Calculated properties

[GGA-PBEsol] fluorite CdF2 (space group Fm-3m), +1.5% biaxial strain in the (001) plane: crystal density = 6.311 g/cc, average nearest-neighbor distance = 2.343 angstrom, minimum distance from Cd to its nearest neighbors = 2.343 angstrom, maximum first-shell Cd–neighbour separation r_max = 2.343 angstrom, out-of-plane strain normal to (001) = -1.129 %; vs observed: unstrained CdF2 (Fm-3m): density 6.3 g/cm³ (298 K)
[GGA-PBEsol] Be3HgTe4 (space group P-43m): crystal density = 6.133 g/cc, average nearest-neighbor distance = 2.504 angstrom, a = 5.846 angstrom, mean interatomic distance between mercury and its 4 nearest neighbouring atoms = 2.732 angstrom, mean interatomic distance between beryllium and its 4 nearest neighbouring atoms = 2.472 angstrom